Computed values

At the r²SCAN on r²SCAN+rVV10 geometries level, a surface Ti atom (bonded to 5 O, and to O of the adsorbate; 1.6 Å below the adsorbate-free surface's top heavy atom) beside the adsorbed product of the step O-Ti(C5Me5)(OMe)2* + H2O → O-Ti(C5Me5)(OH)(OMe)* + MeOH (earlier: Ti(C5Me5)(OMe)3 binds at O-H and loses OMe as MeOH) on hydroxylated anatase TiO2(001), with 4.7 terminal OH per nm² (coverage 0.78 per nm²) (remark: the real surface's full reconstruction is left out; the product may have lower forms; less sure, as electrons probably drifted into a level that the hole pulls down) shows a Bader charge of Ti with the core hole (hole charge included) of 2.12 e.
At the r²SCAN on r²SCAN+rVV10 geometries level, a surface Ti atom (bonded to 3 N, and to N of the adsorbate; 0.7 Å above the adsorbate-free surface's top heavy atom) beside intact adsorbed NH2 on NH-terminated TiN(111) (1 ML of NH on the sites of the next N layer) (coverage 1.08 per nm²) (remark: an idealized termination; at best metastable, as a reacted form is lower; a bond of the surface opens) shows a Bader charge on Ti in the ground state of 2.09 e and a Bader charge of Ti with the core hole (hole charge included) of 1.73 e.